First-principles data

[rev-vdW-DF2] Ge2InScTe5 (P-3m1): calculated band gap E_g = 0.00 eV